Calculated properties

* CuNiF$_{6}$ in R$\bar{3}$: r²SCAN (remark: doubtful) a-axis lattice constant 4.794 Å, lattice parameter c 13.00 Å, density ρ 4.548 g/cm3, mean nearest-neighbor separation 1.840 Å
* Li7TaO6 in R3, +0.5% biaxial strain in the (10-10) plane: GW (G₀W₀@r2SCAN) calculated lowest direct band-gap energy E$_{dir}$ 7.277 eV
* CsAg2PS4 in I-42m: PBEsol lowest ω$_{opt}$(Γ) (< 0 if imaginary) 27.87 cm-1, relative permittivity ε$_{r}$ (electronic contribution, averaged over directions) 6.328, direction-averaged n(0) 2.515
* Sc2MnRh3 in P-3m1: LDA DOS within ~0.2 eV of E$_{F}$ 0.316 states/eV per atom, spin polarization near the Fermi level 21.60 %, largest on-site spin moment 3.586 μ_B
* In2GaAlN4 in Amm2, uniaxial strain ε = -0.5% along [100]: revTPSS energy relative to the unstrained structure 0.271 meV per atom, applied uniaxial stress (σ > 0 for tension) -0.984 GPa
* Ga$_{2}$HfF$_{8}$ in C2/m: G0W0+BSE lowest direct exciton binding energy 1.291 eV, lowest bright exciton energy 6.111 eV, real part of the complex refractive index at 589 nm with excitonic effects 1.563
* NiAl in C2/m, +3% biaxial strain in (001), no Poisson relaxation: PBEsol DOS within ~0.2 eV of E$_{F}$ 0.455 states/eV per atom, energy relative to the unstrained structure 23.98 meV per atom, direction-averaged in-plane stress σ$_{ip}$ (positive for tension) 9.596 GPa
* CoIr$_{3}$ in I4/mmm, ε_[001] = -1%, uniaxial: PBEsol applied uniaxial stress (σ > 0 for tension) -4.245 GPa
* ZnCu$_{2}$GeS$_{2}$Te$_{2}$ in C2, +2.4% biaxial strain in (001), no Poisson relaxation: HSE06 calculated lowest direct band-gap energy E$_{dir}$ 0.964 eV, energy relative to the unstrained structure 11.00 meV per atom, direction-averaged in-plane stress σ$_{ip}$ (positive for tension) 3.038 GPa
* ZnCuPtSr in R3m: vdW-DF-cx calculated band gap E$_{g}$ 0.00 eV
* Co2Ni2GeSi in P4mm: PBEsol magnetization M 0.11 μ_B/atom
* SrLaO$_{2}$Br in I4mm: SevenNet-l3i5+D3(BJ) (machine-learned potential) lowest ω$_{opt}$(Γ) (< 0 if imaginary) 32.65 cm-1
* Mo$_{2}$ScB$_{6}$ in P6/mmm: r²SCAN enthalpy of formation -0.58 eV/atom
* Fe4Co3 in I4/mmm: PBEsol a-axis lattice constant 2.798 Å, lattice parameter c 19.64 Å, density ρ 8.645 g/cm3, mean nearest-neighbor separation 2.423 Å
* Ni$_{2}$Zr$_{3}$HfGe$_{2}$Si$_{2}$ in Cm: r²SCAN a-axis lattice constant 9.836 Å, b lattice parameter 3.900 Å, lattice parameter c 9.593 Å, density ρ 7.885 g/cm3, mean nearest-neighbor separation 2.489 Å, cell angle beta (conventional cell) 118.1 °
* Al$_{5}$CrTi$_{6}$ in P2/m: PBEsol enthalpy of formation -0.32 eV/atom